| formula | symmetry | case | theory | remark | result |
|---|---|---|---|---|---|
| hafnium dioxide (HfO2) | Pca21 | Sc–Mg complex (Sc_Hf–Mg_Hf) | PBE0 | - | E(0/-1) - E_VBM 1.26 eV; E(-1/-3) - E_VBM 2.08 eV |
| Li7TaO6 | R3 | Ta-on-Li antisite, position 3a, x/a = 0, y/b = 0, z/c = 0 | DD-RSH-CAM | - | E(+4/+3) - E_VBM 4.40 eV; E_CBM - E(+4/+3) 3.78 eV; E(+3/+2) - E_VBM 5.24 eV; E_CBM - E(+3/+2) 2.94 eV; E(+2/+1) - E_VBM 5.45 eV; E_CBM - E(+2/+1) 2.73 eV |
| Bi6MgO8(SO4)2 | C2 | missing O atom, Wyck. 2b, frac. coords. 0 0.28 0.5 | r2SCAN with HSE06 band edges | further charges may be stable | E(+2/0) - E_VBM 2.69 eV; E_CBM - E(+2/0) 1.62 eV |
| distrontium stannate (Sr2SnO4) | Cmce | Li incorporated on the Sr sublattice | HSE06 hybrid DFT | further charges may be stable | E(+1/-1) - E_VBM 0.83 eV; E_CBM - E(+1/-1) 3.78 eV |